r²SCAN+rVV10 predicts that Tm2SmRb3Te6 (space group C2/m, no. 12) has an energy offset between the first and second valence bands of 0.00 eV.